Computed values

| formula | space group | system | functional | remark | result |
|---|---|---|---|---|---|
| Sr3O2Se | P-3m1 | at the lattice parameters of Sr3O2S | PBEsol | without LO-TO splitting | highest-frequency Γ mode without LO–TO splitting 400 cm⁻¹ |
| MgZn3O4 | Cm | +0.5% uniaxial strain along [001] | SevenNet-l3i5 (machine-learned potential) | - | V/N 12 A^3/atom |